Cs4TiO4 (space group P-1) | r2SCAN | density ρ: 4.65 g cm⁻³ | energy relative to competing phases: -29 meV per atom | atomisation energy per atom: 4.30 eV per atom